Calculated properties

Compound & Space group & System & Method & Result \\
\hline
PtPdAgB & R3m & (11-20) surface, 9.2 Å film & r²SCAN & avg. NN distance r_NN 2.238 Å; slab thickness between the outermost nuclei 7.751 Å; shortest interatomic contact 1.991 Å \\
VMo8 & I4/mmm & (100) surface, 9.3 Å film & r²SCAN & avg. NN distance r_NN 2.573 Å; slab thickness between the outermost nuclei 7.605 Å; shortest interatomic contact 2.430 Å \\
MoRh2Co & I4/mmm, no. 139 & (100)-oriented surface, 7.5 Å thick film & r²SCAN & avg. NN distance r_NN 2.574 Å; slab thickness between the outermost nuclei 5.660 Å; shortest interatomic contact 2.543 Å \\
NiF3 & - & thin (11-20)-oriented layer, ~10 Å thick, outermost F replaced by Br & GGA-PBEsol & avg. NN distance r_NN 1.913 Å; separation of the outermost nuclei along the surface normal 14.05 Å; distance from a substituted site to the nearest host atom in the film 2.518 Å \\
delta-Al3Ni2 & P-3m1 & (11-20) surface, 4.0 Å film & r²SCAN & avg. NN distance r_NN 2.400 Å; slab thickness between the outermost nuclei 2.163 Å; shortest interatomic contact 2.386 Å \\
FeNi5 & Pmmm, no. 47 & (110)-oriented surface, 4.0 Å thick film & GGA-PBEsol & avg. NN distance r_NN 2.389 Å; slab thickness between the outermost nuclei 2.007 Å; shortest interatomic contact 2.386 Å \\
PbClBr & Pnma, no. 62 & (110)-oriented surface, 7.8 Å thick film & HSE & avg. NN distance r_NN 2.805 Å; slab thickness between the outermost nuclei 7.635 Å; shortest interatomic contact 2.615 Å \\
Ca8Y & I4/mmm, no. 139 & (001)-oriented surface, 5.4 Å thick film & r²SCAN & avg. NN distance r_NN 3.697 Å; slab thickness between the outermost nuclei 2.740 Å; shortest interatomic contact 3.621 Å \\
Au3Ag2In & P-6m2 & (11-20) surface, 5.9 Å film & r²SCAN & avg. NN distance r_NN 2.699 Å; slab thickness between the outermost nuclei 5.487 Å; shortest interatomic contact 2.605 Å \\
ordered In0.2Ga0.2Al0.6Sb & R3m, no. 160 & (11-20)-oriented surface, 4.4 Å thick film & HSE & avg. NN distance r_NN 2.632 Å; slab thickness between the outermost nuclei 3.107 Å; shortest interatomic contact 2.609 Å \\
Ti3Ir2In3 & P-62m, no. 189 & (10-10)-oriented surface, 19.0 Å thick film & r²SCAN & avg. NN distance r_NN 2.690 Å; slab thickness between the outermost nuclei 17.96 Å; shortest interatomic contact 2.473 Å \\
LuCuSi & P63/mmc & (11-20) surface, 6.1 Å film & r²SCAN & avg. NN distance r_NN 2.516 Å; slab thickness between the outermost nuclei 4.277 Å; shortest interatomic contact 2.328 Å \\